First-principles data

r2SCAN predicts that orthorhombic Y4BiAsO4 in Cmmm has an As–neighbour distance averaged over the 20 closest atoms of 3.671 Å.